crystal & symmetry & system & functional & remark & result \\
\hline
cleavage of free TaClBr₂⁺ into TaClBr and Br with the charge retained on the Br fragment & - & - & ωB97M-V//ωB97X-D3(BJ) & not checked against measurements; a ground state's spin is unsure & energy change on dissociation at 0 K 8.36 eV \\
non-crystalline Ga-Zn oxide of metal composition Ga:Zn = 5:1 & - & Ga atom (neighbours O at 1.85, 1.91 and 1.92 Å; nearest metal Zn at 2.86 Å; 1.63 Å from the defect) with the most spin in its sphere at an O vacancy (charge +1; the missing O was bonded to 3 Ga; nearest metals Ga at 1.6 Å, Ga at 2.7 Å, Ga at 2.8 Å, Ga at 3.1 Å and Ga at 3.4 Å) & HSE06 on r²SCAN geometries & not checked against measurements; a learned potential made the glass; this method's Ga and In couplings were 30 to 70% too small in two measured radicals; the isotropic part lacks core polarization; this form is never the stable one in HSE06 & ⁶⁹Ga isotropic hyperfine coupling constant 4064 MHz; ⁶⁹Ga principal hyperfine coupling (smallest in magnitude) 3979 MHz; intermediate-magnitude ⁶⁹Ga A-tensor principal component 3980 MHz; ⁶⁹Ga hyperfine tensor eigenvalue of greatest magnitude 4235 MHz \\
electron-attachment-induced CO loss from gas-phase MoH(CO)₃ giving MoH(CO)₂⁻ & - & - & CCSD(T)//ωB97X-D3(BJ) & not checked against measurements; a ground state's spin is unsure & E_th (thermochemical, 0 K) -0.31 eV \\
As in place of one N atom 0.8 Å below the N-terminated ε-TaN(10-11) surface & - & As does not stay on-site when relaxed & r²SCAN+rVV10 on rescaled rev-vdW-DF2 geometries & the same calculation in rev-vdW-DF2 missed its lab check on pure metals & substitution energy (As taken from gaseous AsH3 minus 3/2 H2, N returned to gaseous NH3 minus 3/2 H2) 0.11 eV; impurity segregation energy, E(this site) − E(same site type 4.8 Å deep) -4.72 eV \\
low-density a-InGaZnO₄ model with ρ = 5.24 g·cm⁻³ & - & O atom (of a hydroxyl; neighbours Ga at 2.09 Å (which has 5 O), Ga at 2.10 Å (5 O), Zn at 2.15 Å (4 O); H at 0.968 Å; 0.97 Å from the defect) at interstitial H (charge +1; as a hydroxyl; nearest metals Ga at 2.4 Å, Ga at 2.5 Å, Ga at 2.5 Å, Ga at 2.6 Å and Zn at 2.8 Å) & r²SCAN with a full core hole & such values missed their lab check; a learned potential made the glass & O K-edge onset energy relative to that of the same atom in the defect-free cell 1.83 eV; O K-edge absorption centroid shift relative to the same atom without the defect 0.65 eV \\
SrPd₂Si₂ & #139 & r2SCAN-optimized geometry & r²SCAN + Boltzmann transport with a constant relaxation time & this method missed its lab check on Hall coefficients for a constant mean free path; a component's sign depends on the scattering that is assumed & ordinary R_H (B ∥ a, B → 0, 295 K) 1.11 ×10⁻¹⁰ m³/C; weak-field ordinary Hall constant at 295 K for a c-axis field (positive if hole-like) -0.497 ×10⁻¹⁰ m³/C; direction-averaged ordinary low-field Hall coefficient R_H at 295 K (negative for electrons) 0.578 ×10⁻¹⁰ m³/C \\
bare NiSi (010) substrate (Pnma axes, b < a, c) & - & C atom (in C2H5; bonded to 3 H and C) of reacted ZnEt2 (split into C2H5Zn (on Ni and Si) and C2H5 (on Si)), adsorbed at a surface density of 0.44 × 10¹⁴ per cm² & r²SCAN ΔSCF on r²SCAN+rVV10 geometries & its lab check passed, but had no case like this; the thin slab distorts; the surface is metastable, as it has a lower form; other products may be lower & carbon 1s electron binding energy below the Fermi level after calibration against a single experimental peak 284.28 eV \\
TiSi₂ (titanium disilicide) & #70 & Fe hopping between interstitial positions, c > b > a & r²SCAN & not checked against measurements & migration barrier in all three dimensions 1.26 eV; solution energy at the highest saddle point, relative to bulk Fe 2.99 eV \\
nitrogen incorporated in place of oxygen in an amorphous In-Zn-O network (In-to-Zn ratio of 2 to 1) & - & on O site, pre-defect bond distances 2.09 Å to Zn and 2.15/2.17/2.21 Å to In & HISS & a learned potential made the glass; not checked against measurements, and a related check on crystals missed; a single hole may be bound too weakly; one site in one model & effective electron correlation energy (U) -0.38 eV \\
aqueous speciation reaction [Ge(C₂H₃O₂)(OH)₃(H₂O)] + C₂H₄O₂ = [Ge(C₂H₃O₂)(C₂H₄O₂)(OH)₃] + H₂O & - & ligand, in any protonation state: acetate & r²SCAN-D4/SMD//B3LYP-D4 with no outer waters & not checked against measurements, and ωB97M-V/SMD's mean absolute error on binding constants is 8.1 log units & log K value for the reaction at 25 °C 0.4 \\
Cl_O defect in a-In-Ga-Zn-O with a cation ratio of In:Ga:Zn = 4:2:3 & - & at an O site with original Ga–O bonds of 1.89 and 1.92 Å and In–O bonds of 2.29 and 2.30 Å & HSE & a learned potential made the glass; not checked against measurements; one site in one model; includes a lasting rearrangement of the glass & trap depth E_c − E_t (-/+) -1.12 eV \\
gaseous TaF3 & - & name: tantalum trifluoride & ωB97X-D3(BJ) & - & harmonic vibrational frequency of mode 1 of 6 (ascending order) 146 cm-1; harmonic vibrational frequency of mode 2 of 6 (ascending order) 160 cm-1; harmonic vibrational frequency of mode 3 of 6 (ascending order) 163 cm-1; harmonic vibrational frequency of mode 4 of 6 (ascending order) 712 cm-1; harmonic vibrational frequency of mode 5 of 6 (ascending order) 712 cm-1; harmonic vibrational frequency of mode 6 of 6 (ascending order) 713 cm-1 \\
reaction [Cd(NO₃)(H₂O)₅]⁺(aq) ⇌ [Cd(NO₃)(OH)(H₂O)₄](aq) + H⁺(aq) & - & ligand, in any protonation state: nitrate & r²SCAN-D4/SMD//B3LYP-D4 with 12 explicit outer waters & the same calculation in ωB97M-V/SMD missed its lab check; the method's mean absolute error on like measurements is 2.6 log units; a species may have a lower form & ionisation constant pKa at 25 °C 7.9 \\
loss of SiH₃ from Sc(SiH₃)₃ to give Sc(SiH₃)₂ in the gas phase & - & - & ωB97M-V//ωB97X-D3(BJ) & not checked against measurements & bond dissociation energy (BDE) at 0 K 2.14 eV \\
HCO* → CO* + H* step on the Si-terminated RhSi(011) slab (MnP prototype, axes b < a < c) & - & - & harmonic transition-state theory on r²SCAN+rVV10//rev-vdW-DF2 & the same calculation in rev-vdW-DF2 missed its lab check on barriers & log10 of the forward rate constant in s⁻¹ at 200 °C 5.5; log10 of the forward rate constant in s⁻¹ at 300 °C 7.0; log10 of the forward rate constant in s⁻¹ at 400 °C 8.0; log₁₀(k_−1/s⁻¹), reverse step, per site with θ = 1 for each reacting adsorbate, T = 300 °C 3.7 \\
AlOF (amorphous) & - & reaction Al(C2H5)3* → Al vacancy + Al(C2H5)3(g) at a top Al atom (originally bonded to 4 F and 2 O), for a reconstructed variant of the surface, lateral cell area 1.39 nm² & ωB97M-V//r²SCAN+rVV10 & not checked against measurements; a state may be metastable; one site of one small amorphous model & desorption energy (E_des) of the etch product 2.00 eV \\
non-crystalline In-Ga oxide of metal composition In:Ga = 1:1 & - & Ga atom (neighbours O at 1.81, 1.83 and 1.83 Å; nearest metal Ga at 2.73 Å; 1.77 Å from the defect) at an O vacancy (charge +1; the missing O was bonded to 1 In and 2 Ga; nearest metals Ga at 1.7 Å, Ga at 1.8 Å, In at 2.5 Å, In at 3.5 Å and In at 3.8 Å) & r²SCAN & a learned potential made the glass; this form is never the stable one in HSE06 & local s spin magnetization inside the PAW sphere 0.028 electrons; p-electron spin moment of the atom within its PAW sphere 0.067 electrons; spin-up minus spin-down d occupation in the atom's PAW sphere 0.018 electrons \\
polar o-Hf₀.₅Zr₀.₅O₂ with 6.25% of the cations replaced by Er and 1.56% of the O sites left vacant as compensation & - & zero stress, one Hf₁₅Zr₁₅Er₂O₆₃ SQS supercell, coherent switching path through the t-phase & r²SCAN+rVV10 & 4f levels left out & average volume per cation in the transition-state structure 33.79 Å^3; computed electronic band gap (at the transition state) 4.2 eV \\
decomposition of chemisorbed or physisorbed C₂H₅ to surface-bound C₂H₄ and H on Al/Rh-terminated RhAl(110) & - & - & r²SCAN+rVV10//rev-vdW-DF2 & not checked against measurements & ΔE_rxn (species adsorbed separately) -0.65 eV \\
gas-phase dissociative electron attachment e⁻ + GaMe(NH2)2 → Ga(NH2)2 + CH3⁻ & - & - & PBE0-D3(BJ)//ωB97X-D3(BJ) & not checked against measurements & E_th (thermochemical, 0 K) 3.33 eV \\
tetragonal P42/nmc HfO₂ with Ti substituting 6.25% of the cations & - & fully relaxed Hf₃₀Ti₂O₆₄ supercell, one special quasi-random structure & r²SCAN+rVV10 & the tetragonal cell is distorted, and is tetragonal only on average; the cell is held, and may deform if free & effective polar phonon wavenumber 193 cm-1 \\
gas-phase reaction Ta(CF3)Cl4 → TaCl4 + CF3 & - & - & r²SCAN-D4//PBE0-D3(BJ) & - & BDE_298 196.7 kJ/mol \\
the gas-phase dissociative ionization e⁻ + BH2(NEtMe) → BH(NEtMe) + H⁺ + 2 e⁻ & - & - & PBE0-D3(BJ)//ωB97X-D3(BJ) & not checked against measurements & E_th (thermochemical, 0 K) 17.97 eV \\
bare Co(0001) & - & reaction C4H9S* + H2O → BuSH + OH* at a full inhibitor layer of butanethiol (bound by BuSH → C4H9S* + ½ H2; 6.1 per nm²), 1.47 nm² cell, gas at 10 Pa & transition-state theory on rev-vdW-DF2//r²SCAN+rVV10 & r2SCAN+rVV10 missed its lab check on layers' densities and losses; a higher saddle may lie on the way & log10 of the site-normalized net reaction rate in s⁻¹ at 150 °C, with competing channels neglected -18.6; log10 of the site-normalized net reaction rate in s⁻¹ at 250 °C, with competing channels neglected -13.7; log10 of the site-normalized net reaction rate in s⁻¹ at 350 °C, with competing channels neglected -10.5; log10 of the site-normalized net reaction rate in s⁻¹ at 450 °C, with competing channels neglected -8.4 \\